When the Cu–La exchange defect in monoclinic La4CuO7 (C2/m, #12) (charge: 0) is calculated with DFT-r2SCAN (remark: ends as another defect, in which an exchanged atom lies far from the site that it was given), the ΔE for site exchange of a nearby atom pair is 1.66 eV.
We ran DFT-r2SCAN on the Al–Si exchange defect in trigonal LaAlSi2 (P-3m1, #164) (charge: 0) and found that its ΔE for site exchange of a nearby atom pair is 1.08 eV.
We ran DFT-r2SCAN on the Ge–Y exchange defect in trigonal Y6Ge3S14 (P3, #143) (charge: 0) and found that its ΔE for site exchange of a nearby atom pair is 0.35 eV.
We ran DFT-r2SCAN on the Co–Si exchange defect in tetragonal ZrCo2Si2 (I4/mmm, #139) (charge: 0) and found that its ΔE for site exchange of a nearby atom pair is 2.77 eV.
We ran DFT-r2SCAN on the Si–V exchange defect in hexagonal VSi2 (charge: 0) and found that its ΔE for site exchange of a nearby atom pair is 4.19 eV.
We ran DFT-r2SCAN on Sb and Sr on each other's sites in PbSb2O6-type SrSb2O6 (P-31m) (charge: 0) and found that its ΔE for site exchange of a nearby atom pair is 8.92 eV.
We ran r²SCAN+rVV10 on the S–Ti exchange defect in rhombohedral TiS2 (R-3m, #166) (charge: 0) (remark: ends as another defect, in which an exchanged atom lies far from the site that it was given) and found that its ΔE for site exchange of a nearby atom pair is 5.36 eV.
We ran DFT-r2SCAN on the Pt–Sn exchange defect in Cu3Au-type Pt3Sn (charge: 0) and found that its ΔE for site exchange of a nearby atom pair is 2.12 eV.